Computed values

[DFT-LDA] InSbSe3 [R3m], -1.5% biaxial strain parallel to (0001) (remark: doubtful: the gap is so narrow that the bands may be inverted): m_e* = 0.21 m0